Relaxed structures from a DFT study of Si on Sb's site at the Ga core of the 90° Shockley partial in GaSb (F-43m)

They can include metastable forms and reference structures, such as a clean host or a free molecule. Learned potentials proposed many of the starting structures, and made any amorphous part.

The defect in the dipole's cell (Ga288Sb287Si, charge -1), relaxed in r2SCAN:
576
Lattice="21.2393 -21.3152 0.0118 23.7565 21.3152 -0.032 0 0 17.3492" pbc="T T T"
Sb 22.133 -18.213 0.01
Sb 24.497 -14.672 0.002
Sb 16.979 -14.637 0.01
Ga 19.491 -13.752 0.012
Ga 26.957 -13.723 0
Sb 11.882 -11.088 0.02
Sb 19.448 -11.089 0.009
Sb 26.921 -11.08 0
Ga 21.959 -10.21 0.005
Sb 29.427 -7.567 -0.006
Sb 21.986 -7.548 0.006
Ga 24.493 -6.657 0.002
Ga 31.918 -6.705 0.015
Ga 9.297 -6.58 0.009
Ga 16.983 -6.644 -0.001
Sb 31.967 -4.053 0.015
Sb 24.61 -3.995 0.002
Ga 4.155 -3.087 0.013
Ga 19.651 -3.108 -0.001
Ga 27.121 -3.097 -0.007
Sb 20.005 -0.46 -0.001
Ga 1.268 0.445 0.023
Sb 22.85 3.104 -0.004
Sb 38.355 3.064 0.005
Sb 15.509 3.226 -0.003
Ga 25.374 4.014 -0.004
Ga 40.854 4.018 -0.011
Ga 17.986 4.05 0
Sb 33.099 6.609 0.023
Sb 18.062 6.684 0.004
Sb 25.498 6.671 -0.003
Ga 35.63 7.531 -0.006
Ga 20.545 7.564 -0.004
Ga 28.02 7.555 0.002
Sb 20.574 10.211 0.001
Sb 28.064 10.218 -0.002
Ga 15.604 11.04 0.024
Ga 23.06 11.112 -0.008
Ga 30.58 11.112 0.011
Sb 23.027 13.767 -0.01
Sb 30.557 13.78 -0.008
Ga 18.053 14.573 -0.015
Ga 25.519 14.664 -0.014
Sb 25.417 17.319 -0.018
Ga 20.406 18.183 -0.016
Sb 3.815 -0.434 0.06
Ga 33.075 3.915 0.069
Sb 15.583 13.678 0.066
Ga 34.466 -3.262 0.187
Ga 14.923 0.667 0.34
Sb 34.986 -0.682 0.692
Ga 12.628 0.646 1.333
Sb 37.625 -0.654 1.92
Sb 13.222 -3.856 1.995
Sb 11.87 3.145 2.019
Sb 28.189 -14.637 2.148
Sb 30.625 -11.107 2.143
Ga 13.172 -6.542 2.093
Ga 15.85 -3.047 2.141
Sb 31.104 -0.496 2.121
Sb 23.726 -0.443 2.15
Ga 26.277 0.462 2.093
Ga 42.529 0.471 2.136
Ga 7.035 4.035 2.1
Ga 14.278 4.138 2.129
Ga 9.414 7.579 2.092
Ga 24.128 18.196 2.146
Sb 23.793 20.855 2.148
Sb 18.397 -18.193 2.177
Ga 20.891 -17.299 2.178
Sb 20.759 -14.645 2.175
Ga 15.662 -13.793 2.179
Ga 23.256 -13.767 2.167
Sb 15.653 -11.104 2.17
Sb 23.206 -11.109 2.168
Ga 33.124 -10.293 2.158
Ga 18.179 -10.208 2.18
Ga 25.693 -10.206 2.171
Ga 10.623 -10.147 2.19
Sb 33.113 -7.666 2.164
Sb 25.716 -7.554 2.17
Sb 18.213 -7.534 2.185
Sb 10.63 -7.449 2.17
Ga 20.742 -6.659 2.177
Ga 28.21 -6.675 2.161
Sb 5.462 -3.961 2.191
Sb 20.864 -3.995 2.182
Sb 28.303 -4.018 2.162
Ga 38.005 -3.269 2.168
Ga 30.797 -3.155 2.186
Ga 23.391 -3.094 2.167
Ga 7.973 -3.009 2.213
Sb 16.403 -0.431 2.239
Ga 5.091 0.434 2.241
Ga 18.895 0.444 2.2
Sb 4.597 3.083 2.167
Sb 19.143 3.1 2.171
Sb 26.635 3.109 2.151
Ga 36.939 3.863 2.167
Ga 21.639 4 2.168
Ga 29.206 3.972 2.16
Sb 29.296 6.647 2.161
Sb 36.887 6.573 2.156
Sb 14.348 6.75 2.167
Sb 21.76 6.656 2.166
Ga 31.841 7.513 2.205
Ga 16.841 7.556 2.173
Ga 24.258 7.564 2.166
Sb 16.853 10.189 2.188
Sb 24.304 10.223 2.165
Sb 31.869 10.208 2.177
Ga 19.328 11.086 2.17
Ga 26.809 11.122 2.164
Sb 19.291 13.733 2.169
Sb 26.79 13.783 2.16
Ga 21.766 14.637 2.16
Ga 29.299 14.693 2.165
Sb 21.657 17.29 2.15
Ga 35.587 -6.818 2.275
Sb 34.29 3.012 2.291
Sb 35.562 -4.186 2.375
Sb 7.688 -0.347 2.365
Ga 33.551 0.446 2.609
Sb 12.666 -0.382 3.87
Ga 12.077 -2.977 4.223
Sb 41.238 -0.463 4.242
Ga 29.872 0.45 4.242
Ga 38.663 0.452 4.201
Ga 10.669 4.097 4.218
Sb 10.653 6.728 4.248
Sb 22.134 -18.208 4.35
Ga 24.613 -17.313 4.345
Sb 16.975 -14.652 4.342
Sb 24.485 -14.664 4.342
Ga 19.49 -13.764 4.342
Ga 26.964 -13.777 4.332
Sb 19.451 -11.103 4.341
Sb 26.909 -11.129 4.334
Ga 29.389 -10.258 4.318
Ga 14.396 -10.155 4.329
Ga 21.961 -10.221 4.338
Sb 21.991 -7.56 4.338
Sb 29.381 -7.624 4.329
Sb 14.41 -7.462 4.301
Ga 31.881 -6.852 4.332
Ga 24.492 -6.659 4.336
Sb 31.882 -4.234 4.329
Sb 24.609 -4.002 4.331
Ga 4.122 -3.118 4.348
Ga 19.619 -3.086 4.348
Ga 27.113 -3.107 4.327
Sb 27.383 -0.452 4.303
Ga 1.256 0.453 4.327
Sb 15.431 3.096 4.275
Sb 22.866 3.105 4.332
Sb 38.324 3.097 4.32
Sb 8.201 3.223 4.316
Ga 17.916 3.98 4.333
Ga 25.391 4.009 4.323
Ga 40.851 4.003 4.306
Sb 18.032 6.635 4.34
Sb 25.514 6.673 4.327
Ga 20.52 7.531 4.333
Ga 35.631 7.515 4.335
Ga 13.124 7.593 4.334
Ga 28.038 7.566 4.326
Sb 13.117 10.217 4.339
Sb 20.559 10.183 4.333
Sb 28.089 10.239 4.327
Ga 23.044 11.094 4.334
Ga 30.613 11.151 4.337
Sb 23.012 13.749 4.33
Sb 30.622 13.838 4.327
Ga 18.054 14.596 4.347
Ga 25.503 14.643 4.325
Sb 25.39 17.298 4.318
Ga 20.414 18.2 4.314
Sb 11.882 -11.099 4.352
Ga 16.958 -6.607 4.352
Ga 9.391 -6.49 4.355
Sb 39.22 -4.071 4.362
Sb 17.045 -3.935 4.361
Sb 9.411 -3.783 4.352
Sb 3.763 -0.461 4.35
Sb 19.986 -0.44 4.421
Ga 15.148 0.424 4.39
Ga 22.535 0.454 4.358
Sb 30.435 3.066 4.357
Sb 33.093 6.598 4.405
Ga 15.617 11.028 4.365
Sb 15.603 13.656 4.406
Ga 34.292 -3.289 4.54
Ga 33.058 3.901 4.467
Ga 8.784 0.652 4.661
Sb 33.805 -0.694 5.064
Ga 11.06 0.643 5.687
Sb 31.153 -0.669 6.261
Sb 37.673 -0.502 6.435
Ga 42.499 0.454 6.42
Sb 11.813 3.132 6.368
Ga 9.428 7.566 6.439
Sb 18.366 -18.206 6.513
Ga 20.867 -17.312 6.517
Sb 20.745 -14.655 6.517
Sb 28.189 -14.622 6.519
Ga 23.243 -13.775 6.514
Ga 15.71 -13.742 6.51
Sb 15.677 -11.071 6.494
Sb 23.193 -11.117 6.512
Sb 30.631 -11.11 6.485
Ga 33.116 -10.257 6.52
Ga 10.625 -10.161 6.523
Ga 18.2 -10.198 6.508
Ga 25.684 -10.227 6.502
Sb 25.699 -7.575 6.506
Sb 33.109 -7.629 6.529
Sb 10.634 -7.466 6.523
Sb 18.231 -7.535 6.502
Ga 20.756 -6.66 6.505
Ga 28.191 -6.713 6.5
Ga 13.171 -6.55 6.493
Sb 28.254 -4.069 6.503
Sb 5.433 -4.002 6.509
Sb 20.878 -4.001 6.501
Sb 13.215 -3.86 6.481
Ga 30.743 -3.271 6.478
Ga 37.965 -3.168 6.51
Ga 23.404 -3.1 6.502
Ga 7.929 -3.048 6.505
Sb 23.751 -0.452 6.515
Ga 26.258 0.479 6.493
Sb 4.598 3.107 6.509
Sb 19.121 3.09 6.506
Sb 26.616 3.123 6.503
Ga 14.297 3.996 6.461
Ga 21.631 3.987 6.497
Ga 29.167 4.009 6.496
Ga 37.045 3.992 6.527
Ga 7.046 4.057 6.519
Sb 14.326 6.647 6.482
Sb 21.754 6.648 6.501
Sb 29.281 6.673 6.505
Sb 36.953 6.661 6.502
Ga 16.811 7.52 6.509
Ga 24.257 7.548 6.496
Ga 31.818 7.55 6.541
Sb 16.841 10.163 6.532
Sb 24.3 10.208 6.499
Sb 31.861 10.23 6.515
Ga 19.323 11.057 6.502
Ga 26.806 11.099 6.497
Sb 19.299 13.703 6.5
Sb 26.777 13.76 6.493
Ga 21.763 14.643 6.497
Ga 29.284 14.656 6.491
Sb 21.66 17.301 6.489
Ga 24.133 18.205 6.488
Sb 23.805 20.867 6.463
Ga 35.596 -6.805 6.579
Sb 35.569 -4.173 6.647
Ga 15.808 -3.007 6.554
Sb 7.343 -0.432 6.607
Ga 4.861 0.444 6.556
Ga 18.671 0.448 6.581
Sb 34.524 3.064 6.636
Sb 16.069 -0.347 6.738
Ga 35.243 0.491 6.943
Sb 11.064 -0.415 8.199
Ga 30.136 0.452 8.543
Sb 14.445 -7.513 8.641
Ga 11.71 -3.004 8.553
Sb 27.55 -0.455 8.595
Sb 41.395 -0.466 8.63
Ga 38.91 0.436 8.558
Sb 30.473 3.095 8.636
Ga 10.682 4.077 8.558
Sb 10.645 6.706 8.608
Ga 13.128 7.548 8.647
Sb 22.127 -18.212 8.688
Ga 24.606 -17.318 8.691
Sb 24.493 -14.66 8.683
Sb 16.979 -14.638 8.685
Ga 19.491 -13.753 8.689
Ga 26.961 -13.731 8.68
Sb 11.881 -11.088 8.698
Sb 19.448 -11.09 8.684
Sb 26.922 -11.086 8.675
Ga 14.408 -10.19 8.668
Ga 21.959 -10.211 8.682
Ga 29.413 -10.216 8.655
Sb 29.427 -7.569 8.669
Sb 21.987 -7.549 8.682
Ga 24.493 -6.657 8.676
Ga 31.918 -6.705 8.691
Ga 9.306 -6.612 8.694
Ga 16.984 -6.645 8.675
Sb 31.966 -4.054 8.689
Sb 39.21 -4.101 8.655
Sb 9.21 -3.95 8.698
Sb 17.102 -3.984 8.67
Sb 24.61 -3.995 8.676
Ga 4.155 -3.104 8.696
Ga 19.653 -3.109 8.675
Ga 27.121 -3.097 8.668
Sb 20.007 -0.461 8.677
Ga 1.237 0.443 8.71
Ga 22.519 0.457 8.658
Sb 8.265 3.099 8.663
Sb 22.851 3.104 8.672
Sb 38.355 3.064 8.681
Sb 15.512 3.229 8.673
Ga 33.075 3.915 8.744
Ga 25.375 4.013 8.671
Ga 40.854 4.017 8.666
Ga 17.989 4.051 8.675
Sb 33.099 6.609 8.698
Sb 18.063 6.685 8.679
Sb 25.498 6.67 8.673
Ga 35.63 7.531 8.67
Ga 20.546 7.564 8.671
Ga 28.021 7.552 8.677
Sb 13.123 10.177 8.657
Sb 20.573 10.211 8.676
Sb 28.063 10.215 8.674
Ga 15.606 11.042 8.699
Ga 23.059 11.11 8.667
Ga 30.581 11.104 8.687
Sb 15.583 13.68 8.741
Sb 23.025 13.765 8.665
Sb 30.557 13.772 8.672
Ga 18.054 14.574 8.66
Ga 25.517 14.658 8.664
Sb 25.414 17.314 8.657
Ga 20.406 18.183 8.659
Sb 3.778 -0.451 8.773
Ga 8.591 0.419 8.768
Ga 34.466 -3.262 8.862
Ga 14.939 0.669 9.015
Sb 34.987 -0.682 9.367
Ga 12.65 0.653 10.013
Sb 37.625 -0.654 10.596
Sb 13.222 -3.853 10.684
Sb 11.874 3.146 10.697
Sb 28.191 -14.64 10.832
Sb 15.654 -11.105 10.846
Sb 23.206 -11.109 10.846
Sb 30.626 -11.109 10.82
Ga 33.124 -10.294 10.834
Ga 25.693 -10.206 10.845
Sb 33.113 -7.666 10.839
Sb 25.716 -7.553 10.843
Ga 28.21 -6.675 10.836
Ga 13.172 -6.54 10.769
Sb 28.303 -4.018 10.837
Ga 38.005 -3.27 10.843
Ga 23.391 -3.094 10.841
Ga 15.851 -3.045 10.818
Sb 31.104 -0.497 10.796
Sb 23.726 -0.443 10.825
Ga 26.277 0.462 10.767
Ga 42.529 0.471 10.819
Sb 4.598 3.083 10.846
Sb 19.143 3.1 10.847
Sb 26.635 3.109 10.827
Ga 36.939 3.863 10.842
Ga 7.037 4.031 10.815
Ga 21.638 4 10.843
Ga 29.206 3.972 10.835
Ga 14.282 4.14 10.807
Sb 29.296 6.647 10.837
Sb 36.887 6.573 10.831
Sb 21.76 6.656 10.841
Sb 14.348 6.751 10.843
Ga 9.416 7.577 10.775
Ga 16.841 7.556 10.849
Ga 24.258 7.564 10.841
Sb 24.304 10.223 10.84
Ga 19.328 11.087 10.845
Ga 26.809 11.122 10.84
Sb 19.292 13.733 10.844
Sb 26.79 13.783 10.837
Ga 21.766 14.637 10.836
Ga 29.299 14.692 10.844
Sb 21.657 17.29 10.825
Ga 24.127 18.196 10.825
Sb 23.794 20.855 10.845
Sb 18.396 -18.193 10.855
Ga 20.891 -17.299 10.861
Sb 20.759 -14.646 10.853
Ga 15.662 -13.793 10.855
Ga 23.256 -13.767 10.853
Ga 18.18 -10.208 10.855
Ga 10.623 -10.146 10.871
Sb 18.213 -7.535 10.861
Sb 10.631 -7.447 10.865
Ga 20.742 -6.659 10.852
Sb 5.461 -3.962 10.876
Sb 20.865 -3.995 10.858
Ga 30.797 -3.155 10.861
Ga 7.968 -3.005 10.915
Sb 16.403 -0.43 10.922
Ga 5.09 0.434 10.931
Ga 18.895 0.444 10.877
Ga 31.841 7.513 10.881
Sb 16.853 10.189 10.863
Sb 31.869 10.209 10.855
Ga 35.587 -6.818 10.95
Sb 35.562 -4.186 11.049
Sb 34.29 3.012 10.966
Sb 7.683 -0.347 11.123
Ga 33.551 0.445 11.283
Sb 12.637 -0.372 12.547
Ga 12.049 -2.969 12.899
Sb 41.235 -0.464 12.921
Ga 29.872 0.45 12.916
Ga 38.661 0.452 12.877
Ga 10.661 4.076 12.904
Sb 10.65 6.712 12.926
Sb 22.142 -18.209 13.027
Ga 24.629 -17.331 13.044
Sb 16.975 -14.651 13.017
Sb 24.49 -14.675 13.022
Ga 19.49 -13.764 13.019
Ga 26.962 -13.77 13.01
Sb 11.883 -11.099 13.03
Sb 19.451 -11.102 13.016
Sb 26.907 -11.124 13.008
Ga 29.389 -10.258 12.994
Ga 14.396 -10.153 13.004
Ga 21.961 -10.22 13.014
Sb 21.991 -7.559 13.013
Sb 29.382 -7.624 13.003
Sb 14.41 -7.46 12.978
Ga 31.881 -6.852 13.007
Ga 24.492 -6.658 13.009
Ga 16.957 -6.606 13.027
Ga 9.384 -6.458 13.042
Sb 31.882 -4.234 13.004
Sb 39.219 -4.072 13.037
Sb 24.609 -4.001 13.005
Sb 17.044 -3.934 13.038
Ga 4.12 -3.103 13.034
Ga 19.618 -3.086 13.022
Ga 27.113 -3.107 13.001
Sb 27.383 -0.452 12.977
Ga 1.286 0.454 13.016
Ga 22.535 0.454 13.033
Sb 15.428 3.094 12.953
Sb 22.865 3.106 13.008
Sb 30.435 3.067 13.032
Sb 38.324 3.097 12.995
Sb 8.201 3.185 13.018
Ga 17.913 3.979 13.009
Ga 25.391 4.01 12.998
Ga 40.85 4.004 12.983
Sb 18.031 6.634 13.015
Sb 25.515 6.674 13.002
Ga 20.519 7.531 13.008
Ga 35.631 7.515 13.011
Ga 13.119 7.588 13.01
Ga 28.038 7.57 13.001
Sb 13.115 10.213 13.015
Sb 20.559 10.183 13.008
Sb 28.09 10.243 13.003
Ga 15.615 11.026 13.04
Ga 23.044 11.095 13.009
Ga 30.613 11.16 13.013
Sb 23.014 13.751 13.005
Sb 30.624 13.848 13.007
Ga 18.053 14.595 13.022
Ga 25.505 14.648 13.003
Sb 25.393 17.302 12.993
Ga 20.414 18.199 12.989
Sb 9.386 -3.749 13.071
Sb 3.798 -0.447 13.063
Sb 19.985 -0.439 13.097
Ga 15.127 0.422 13.066
Ga 33.058 3.902 13.141
Sb 33.093 6.599 13.081
Sb 15.603 13.655 13.081
Ga 34.292 -3.289 13.215
Ga 8.654 0.598 13.527
Sb 33.804 -0.694 13.739
Ga 11.006 0.633 14.367
Sb 31.153 -0.668 14.936
Sb 11.814 3.113 15.05
Sb 37.67 -0.502 15.109
Ga 42.504 0.455 15.095
Ga 14.289 3.995 15.137
Ga 9.429 7.565 15.114
Sb 23.811 20.869 15.139
Sb 18.368 -18.205 15.188
Ga 20.87 -17.314 15.191
Sb 20.747 -14.656 15.191
Sb 28.188 -14.61 15.193
Ga 23.246 -13.777 15.188
Ga 15.709 -13.741 15.185
Sb 15.677 -11.07 15.168
Sb 23.194 -11.118 15.186
Sb 30.633 -11.111 15.159
Ga 33.117 -10.256 15.195
Ga 10.624 -10.153 15.197
Ga 18.2 -10.197 15.182
Ga 25.682 -10.223 15.176
Sb 25.698 -7.572 15.18
Sb 33.11 -7.629 15.204
Sb 10.63 -7.457 15.198
Sb 18.231 -7.534 15.177
Ga 20.756 -6.659 15.18
Ga 28.191 -6.712 15.174
Ga 13.166 -6.541 15.166
Sb 28.254 -4.068 15.177
Sb 5.458 -3.96 15.185
Sb 20.878 -4 15.175
Sb 13.205 -3.853 15.153
Ga 30.743 -3.27 15.153
Ga 37.964 -3.168 15.185
Ga 23.404 -3.1 15.176
Ga 15.799 -3.005 15.227
Ga 7.89 -2.807 15.188
Sb 23.751 -0.451 15.189
Ga 5.092 0.367 15.229
Ga 26.258 0.48 15.168
Sb 4.624 3.045 15.183
Sb 19.119 3.089 15.181
Sb 26.616 3.124 15.178
Ga 21.629 3.988 15.172
Ga 29.167 4.011 15.17
Ga 37.045 3.992 15.201
Ga 7.036 4.074 15.195
Sb 14.325 6.645 15.157
Sb 21.755 6.649 15.176
Sb 29.281 6.674 15.18
Sb 36.954 6.661 15.177
Ga 16.809 7.52 15.184
Ga 24.258 7.552 15.171
Ga 31.818 7.554 15.216
Sb 16.84 10.162 15.206
Sb 24.304 10.213 15.173
Sb 31.861 10.234 15.19
Ga 19.322 11.057 15.177
Ga 26.809 11.111 15.171
Sb 19.299 13.703 15.175
Sb 26.789 13.774 15.167
Ga 21.763 14.644 15.171
Ga 29.292 14.696 15.167
Sb 21.661 17.302 15.163
Ga 24.134 18.207 15.162
Ga 35.596 -6.804 15.254
Sb 35.569 -4.173 15.322
Si 7.364 -0.416 15.29
Ga 18.664 0.448 15.255
Sb 34.523 3.065 15.31
Sb 16.06 -0.346 15.411
Ga 35.241 0.491 15.618
Sb 11.03 -0.415 16.885
Ga 11.692 -2.992 17.223
Ga 38.908 0.436 17.23
Ga 30.136 0.453 17.218
Ga 10.664 4.061 17.227
Ga 24.621 -17.336 17.341
Ga 14.408 -10.187 17.342
Ga 29.413 -10.214 17.327
Sb 14.443 -7.51 17.312
Sb 39.209 -4.101 17.329
Sb 17.1 -3.983 17.341
Sb 9.185 -3.919 17.324
Sb 27.55 -0.455 17.27
Sb 41.392 -0.466 17.301
Ga 8.479 0.35 17.275
Ga 22.518 0.457 17.332
Sb 8.253 3.068 17.313
Sb 30.473 3.095 17.31
Sb 10.641 6.694 17.281
Ga 13.123 7.543 17.321
Sb 13.121 10.173 17.331
